Compound & Space group & System & Functional & Result \\
\hline
TaSn$_2$PtS$_8$ & P2/m & +1% biaxial strain in the (001) plane & r2SCAN+rVV10 & maximum first-shell Sn–neighbour separation r$_{max}$ 2.565 Å; strain perpendicular to the (001) plane -0.893 % \\
SnAu$_2$SbBi$_2$ & Cm & at 3 GPa & DFT (PBEsol) & maximum first-shell Sn–neighbour separation r$_{max}$ 3.422 Å; (V − V$_0$)/V$_0$ -3.815 % \\
SnTe & Pnma & - & r2SCAN+rVV10 & maximum first-shell Sn–neighbour separation r$_{max}$ 2.988 Å \\
Pb$_2$CdSnTe$_4$ & Cccm & - & r2SCAN meta-GGA & maximum first-shell Sn–neighbour separation r$_{max}$ 3.190 Å \\
Sr4Ag3Sn & Pmm2 & +1% biaxial strain in the (001) plane & r2SCAN meta-GGA & maximum first-shell Sn–neighbour separation r$_{max}$ 2.952 Å; strain perpendicular to the (001) plane -0.889 % \\